Compound, Case, Method, Remark, "Uncorrected N incorporation energy at the stoichiometric interface, referenced to N2 at 0 K [eV per N added]"
Al(111)/wz-Al0.67Sc0.33N(0001)/Al(111) heterostructure under short-circuit conditions, "8 cation planes thick, ordered alloy with zigzag chains of the rarer cation, fcc Al strained to fit the film, abrupt single-domain model, with 1/3 N added for each outermost cation at its top interface, polarized away from the top interface", PBEsol with a finer k-mesh on r2SCAN+rVV10 geometries, not checked against measurements; an electrode reconstructed; an electrode reconstructed in the reference capacitor; includes any change in the interface's reconstruction, -2.34